Formula	Case	Method	Remark	ΔΔE_ads vs. clean surface (positive = weaker binding) [eV]
CH3CH2OH adsorbed on Ru(0001) precovered with 5.9 CH3 per nm²	1.02 nm² cell	r²SCAN+rVV10//rev-vdW-DF2	the same calculation in rev-vdW-DF2 missed its lab check on clean surfaces; it binds differently on the clean surface	0.45
SiH3SiH2 adsorbed on Ni/Si-terminated NiSi(111) precovered with 0.6 iPr-dad per nm²	1.54 nm² cell, iPr-dad: 1,4-diisopropyl-1,4-diazabutadiene	r²SCAN+rVV10//rev-vdW-DF2	the same calculation in rev-vdW-DF2 missed its lab check on clean surfaces; the clean surface's cell may differ in width	-0.05
Mo(cyclo[CCHCHCHCHCH]) adsorbate on C-covered Mo(321) at 7.2 C atoms per nm²	1.11 nm² of surface per periodic cell	rev-vdW-DF2	this method missed its lab check on clean surfaces; the surface itself rearranges; the layer rearranges into a higher form than its reference, and a lower one may exist; an adsorbate's ring lies on the surface, and has nearly left its metal	-0.63
N2H4 adsorbed on the (111) face of iridium already covered with 1.9 cyclopentadienyl ligands per square nanometer	1.61 nm² of surface per periodic cell	RPBE//rev-vdW-DF2	the same calculation in rev-vdW-DF2 missed its lab check on clean surfaces; the layer has a lower arrangement that the search missed; the clean surface's cell may differ in width	0.24
Rh(CO)2 adsorbed on the Rh(111) surface precovered with 2.5 × 10^14 I atoms/cm²	1.57 nm² of surface per periodic cell	rev-vdW-DF2	this method missed its lab check on clean surfaces; a ligand is bound by another atom than usual; the clean surface's cell may differ in width	-0.01
SiHCl2 adsorbed on Si-terminated tetragonal WSi2(112) precovered with 12.9 O per nm²	1.24 nm² cell	rev-vdW-DF2	this method missed its lab check on clean surfaces; the surface itself rearranges; an adsorbed state may be short-lived; may include a further rebuilding of the surface	0.66
SiH2I2* on Si-terminated C54-TiSi2(111) precovered by F* at 15.4 nm⁻²	1.36 nm² of surface per periodic cell	rev-vdW-DF2	this method missed its lab check on clean surfaces; the surface itself rearranges; the layer rearranges into a lower form than its reference; a pose with a barely broken bond is lower; an adsorbed state may be short-lived; it may split as it lands; the layer has a lower arrangement that the search missed; may include a further rebuilding of the surface; it binds differently on the clean surface	0.08
SiH3N(CH3)2 on Co/Si-terminated CoSi(100) in the presence of preadsorbed chlorine (8.5 × 10¹⁴ atoms/cm²)	1.17 nm² of surface per periodic cell	RPBE//rev-vdW-DF2	the same calculation in rev-vdW-DF2 missed its lab check on clean surfaces; the surface itself rearranges; an adsorbed state may be short-lived; it may split as it lands; it binds differently on the clean surface	0.99
CH3 adsorbed on Al-terminated RuAl(100) precovered with 1.9 dmbd per nm²	1.61 nm² cell, dmbd: 2,3-dimethylbutadiene	rev-vdW-DF2	this method missed its lab check on clean surfaces; the clean surface's cell may differ in width	0.02